Within r2SCAN meta-GGA, H at the Σ11 (332) symmetric tilt boundary about [1-10] in fcc Cu (interstitial, 0.83 solute atoms per nm²) is found to have a nearest-neighbour H–Cu spacing (minimum) of 1.72 angstrom, a Bader partial charge on the H solute of -0.29 e and a GB expansion along the plane normal, referenced to the clean GB of 0.01 angstrom.